First-principles data

Mg2CdZnO4 [P4mm] by DFT-r2SCAN => volume 10.6 Å³ per atom